DFT results

Mo (Im-3m, cubic), pair of an off-centre F in a vacant Mo site and a substitutional S on the Mo site, supercell of 108 sites, pair distance 5.00 Å, ideal sites 4.46 Å apart, no shared host neighbours, F with 5 neighbouring Mo by r2SCAN → V_rel(pair) − ΣV_rel(isolated defects) 0.2 Å3, maximum displacement d_max of the host atoms 0.08 Å, partial charge on fluorine from Bader analysis -0.79 e, shortest F-Mo interatomic distance 2.18 Å, distance of the fluorine atom from its nominal lattice position 1.05 Å, partial charge on sulfur from Bader analysis -1.03 e
Ru (P63/mmc, hexagonal), pair of off-center substitutional Cl atoms on Ru sites, 96-atom supercell, Cl–Cl distance 2.75 Å, site separation 2.65 Å, no common host neighbours, both Cl coordinated by 4 Ru by r2SCAN → V_rel(pair) − ΣV_rel(isolated defects) -1.0 Å3, maximum displacement d_max of the host atoms 0.09 Å, partial charge on chlorine from Bader analysis -0.50 e, nearest-neighbor Cl–Ru distance (smaller of 2 distinct values) 2.28 Å, d_min(Cl–Ru), higher of 2 distinct values 2.38 Å, distance of chlorine from its nominal lattice position (lowest of 2 distinct values) 0.59 Å